DFT results

We ran rVV10 on YGaI2Cl2 [P-1] and found that its calculated E_g is 1.70 eV.
When a (110) thin film of RhFe2Zr3 (thickness ≈ 9 Å, indexed as {110} in the underlying cubic cell) is calculated with PBEsol, the E_vac − E_F is 4.13 eV.